r2SCAN+SOC run on AuCu2Zn in I4/mmm, (100) surface, 3.8 Å film finished: work function Φ = 4.7 eV
DFT-HSE06 run on Rh3 Sn4, (100) slab, about 12 Å thick, with Cu for the outermost Rh finished: work function Φ = 4.3 eV
optB88-vdW run on La1 Pd4 Sn6, (001) slab, about 10 Å thick (on the ordered crystal's own axes) finished: work function Φ = 4.3 eV
DFT-r2SCAN run on C4 Nb1 Si2 W1 in P3m1, (11-20)-oriented surface, 4.7 Å film finished: work function Φ = 4.3 eV
DFT-HSE06 run on Ca2 Ge1 In2 Sr1 in Cmcm, (010)-oriented surface, 5.8 Å film finished: work function Φ = 2.8 eV
HSEsol run on Ti3Sn in Cmcm, (110) surface, 10.0 Å film finished: work function Φ = 4.7 eV
DFT (LDA) run on Cu8Sb, (110) film, about 11 Å thick, with Ag for the outermost Cu finished: work function Φ = 4.9 eV
r2SCAN+SOC run on Au1 Mg4 Pt1 Rh2 in R-3m, (10-10)-oriented surface, 5.1 Å film finished: work function Φ = 4.0 eV